DFT results

According to MACE-MPA-0 (machine-learned potential), InNbS₄ (I-4) has a lowest zone-center optical phonon frequency (negative if imaginary) of 61.98 cm⁻¹.
At the DFT (PBEsol) level, CdSnSi₂O₆ (C2/c) shows a formation energy per atom of -2.19 eV atom⁻¹.
At the r2SCAN meta-GGA level, SrAl₂ZrO₆ (P4/mmm) shows a formation energy per atom of -3.28 eV atom⁻¹.
According to DFT (PBE), LaAlTa2S8 (Cm) (-3% biaxial strain in the (001) plane) has a volume per atom of 23.4 Å3/atom.
At the PET-OMat-S (machine-learned potential) level, CoNiPAs (Pmm2) (at 16 GPa) shows a volume per atom of 12.1 Å3/atom.
According to DFT (PBE), HfTi₃O₈ (C2/m) (+1.5% uniaxial strain along [001]) has a unit-cell edge length a of 9.297 Å, a b lattice parameter of 6.067 Å, a c-axis lattice parameter of 4.778 Å, a density of 5.546 g/cm³, an average distance from each atom to its closest neighbor of 1.974 Å and a shortest Ti–X distance (X in the first shell) of 1.951 Å.
According to DFT (PBE), 21R-SiC (R3m) has an orientationally averaged effective hole mass (harmonic average) of 0.611 mₑ. In the lab, SiC (6H, P63mc) shows a hole mass of 1 m_e (p-type, Hall measurements).
At the DFT (PBEsol) level, paraelectric LiNbO₃ (-3% biaxial strain in the (0001) plane) shows an E_strain of 19.00 meV/atom and a mean in-plane normal stress in the tension-positive convention of -9.609 GPa.